DFT results

amorphous AgTeSe (atomic ratio Ag:Te:Se = 25:66:9) | r²SCAN+rVV10 (remark: a learned potential made the glass) | dens.: 6.638 g/cm³ | Young's modulus of elasticity: 29.9 GPa | mean coordination: 3.83 | average bond length: 2.855 angstrom | formation energy per atom: 0.0429 eV per atom